According to DFT-PBEsol, the band of the bend of CH bonded to two C and Ru (mixed with the skeletal bend at CH bonded to two C and Ru; the 5th highest in wavenumber of 5 such; 6 modes per cell) at the reacting site after the step O-H* + Ru(EtCp)(dmpd) → O-Ru(EtCp)* + Hdmpd (dmpd = 2,4-dimethylpentadienyl) on α-cristobalite SiO2(101) with 4.9 single silanols per nm² (1.6 nm² cell) (remark: not checked against measurements; the product may have lower forms; rough, from few k-points) has a sum of the two in-plane components of the infrared intensity per cell of 210 km/mol.
According to r2SCAN+rVV10, the band of the antisymmetric Si-H stretch of SiH3 bonded to Ge (2 modes per cell) at the reacting site after the step Si2H6(g) → SiH3* + SiH3* (at two bonded surface atoms (bare Ge and bare Ge)) on H/Si(110) (H-capped everywhere but the reacting site) (1.3 nm² cell) (remark: not checked against measurements; this method's intensities are noisy on Si and Ge, and weak ones by twofold or more; the product may have lower forms) has an I_IR per cell (E ⊥ surface) of 1.7 km/mol.
According to rev-vdW-DF2, the band of the S-C stretch of CH2 bonded to C and S (mixed with the rock of CH3 bonded to C; skeletal bend at Hf bonded to six O and S; one mode per cell) at the reacting site after the step OH* + EtSH → SEt* + H2O on HfO2(-111) (monoclinic, hydroxylated, terminal OH 2.3/nm², bridging OH 2.3/nm²) (1.3 nm² cell) (remark: not checked against measurements; the product may have lower forms) has an I_IR per cell (E ⊥ surface) of 0.0 km/mol.
According to rev-vdW-DF2, the band of the in-plane vibration of H bonded to three Ru (the lower in wavenumber of 2 such; one mode per cell) at the reacting site before the step Et* + H* → C2H6 (earlier: C2H6 dissociates at a bond to H) on bare Ru(0001) (1.0 nm² cell) (remark: not checked against measurements) has an I_IR per cell (E ⊥ surface) of 0.0 km/mol.
At the DFT-PBEsol level, the band of the bend of SiH bonded to three N (mixed with the antisymmetric Si-N stretch of NH bonded to two Si; the higher in wavenumber of 2 such; 3 modes per cell) on β-Si3N4(0001) with 6.0 Si-H and 6.0 NH per nm² (1.5 nm² cell) (remark: not checked against measurements; less sure, as it couples to atoms that were held) shows an I_IR per cell (E ⊥ surface) of 15 km/mol.
According to r2SCAN+rVV10, the band of the rock of CH2 bonded to C and N (mixed with the rock of CH3 bonded to C; rock of CH3 bonded to N; the higher in wavenumber of 2 such; 2 modes per cell) at the reacting site after the step Ge-H* + Hf(NEtMe)4 → Ge-Hf(NEtMe)3* + HNEtMe on H/Ge(100)-(2×1) at 1 ML coverage (one H on each dimerized Ge) (1.3 nm² cell) (remark: not checked against measurements; this method's intensities are noisy on Si and Ge, and weak ones by twofold or more; the product may have lower forms) has an I_IR per cell (E ⊥ surface) of 4.7 km/mol.